Sr3NpO6 [R-3] by r2SCAN → volume 17.3 A^3/atom
tetragonal MgSb$_2$ [No. 98] by HSE06 → theoretical energy band gap 1.40 eV
trigonal Ta$_3$NbC$_2$ [No. 156] by Meep, on r²SCAN → extinction ratio of the wire grid at 365 nm 32.1 dB, TM transmittance of the wire-grid polarizer at 365 nm 65 %
tetragonal Zn$_2$PI [No. 122] by HSE06 → theoretical minimum direct energy gap 2.85 eV
Ba2ZnGe2O7 [P-421m] by HSE06 → theoretical minimum direct energy gap 5.19 eV, ρ$_{calc}$ 5.06 g/cm³, signed distance to the hull of all other phases (positive above) -20 meV/atom
orthorhombic CsCuO$_2$ [No. 63] by r²SCAN+U → ρ$_{calc}$ 4.33 g/cm³, signed distance to the hull of all other phases (positive above) -30 meV/atom
defect chalcopyrite HgIn$_2$Te$_4$(100) by r²SCAN+rVV10 → surface formation energy 0.46 J/m2
tetragonal Y$_4$Bi$_3$Te [No. 139] by rev-vdW-DF2 → formation energy per atom -1.10 eV per atom
tetragonal CdSiN$_2$ [No. 122] by HSE06 → theoretical minimum direct energy gap 3.59 eV
Hf2CoCuGe2 [P3m1] by r2SCAN → ρ$_{calc}$ 11.05 g/cm³, signed distance to the hull of all other phases (positive above) 13 meV/atom, cohesive energy per atom 5.43 eV per atom, density of states at the Fermi level 0.11 per eV per atom
Pr5GeSi2 [I4/mcm] by r2SCAN → ratio of the second-largest to the largest principal plasma energy 1, flat-surface solar absorptance 49 %, daylight transmittance at a film thickness of 10 nm 30 %, localized surface plasmon resonance quality factor −ε$_1$/ε$_2$ at 633 nm 0.00, optical reflectivity at a wavelength of 633 nm 51 %, variation of reflectance R with polarisation at 633 nm 0 points
trigonal CdHfN$_2$ [No. 156] by r2SCAN → bulk modulus 181 GPa
rhombohedral Pb$_3$CdSe$_4$ [No. 166] by r²SCAN+rVV10 → magnetic moment 0.00 μ_B/atom
TlAlTe2 [I4/mcm] by HSE06 with spin-orbit coupling where it matters, over all directions → effective mass of electrons 0.43 m_e
tetragonal CoBe$_8$ [No. 139] by r2SCAN (remark: the magnetic order is undecided) → magnetic moment 0.05 μ_B/atom
spinel ZnFeCrO$_4$ [No. 74] by r²SCAN+U → bulk modulus 191 GPa
Zr2Cr4Si5 [Ibam] by Meep, on r²SCAN → extinction ratio of the wire grid at 365 nm 32.4 dB, TM transmittance of the wire-grid polarizer at 365 nm 65 %
rhombohedral K$_2$Ni$_3$F$_8$ [No. 166] by r²SCAN+U → formation energy per atom -2.52 eV per atom
cubic Y$_3$Pd$_3$Sb$_4$ [No. 220] by Meep, on r²SCAN+rVV10 → extinction ratio of the wire grid at 365 nm 39.2 dB, TM transmittance of the wire-grid polarizer at 365 nm 63 %
monoclinic CaAl$_2$O$_4$ [No. 11] by r2SCAN → ion-clamped dielectric constant 3.08, wavenumber of the softest optical phonon 157 cm⁻¹, highest Γ-point phonon frequency including LO–TO splitting 843 cm⁻¹, dielectric factor 1/ε∞ − 1/ε0 in the Fröhlich coupling 0.223
C15 HfW2 [Fd-3m] by r2SCAN → formation energy per atom -0.17 eV per atom
rhombohedral Ta$_2$Nb$_3$Mo$_2$ [No. 166] by r2SCAN → bulk modulus 207 GPa
monoclinic In$_5$Te$_6$(10-1) [No. 12] by r²SCAN+rVV10 → electron work function 4.70 eV
tetragonal CaO$_2$ [No. 139] by r2SCAN → formation energy per atom -2.09 eV per atom; vs measured: formation enthalpy = -652.7 kJ/mol (298 K)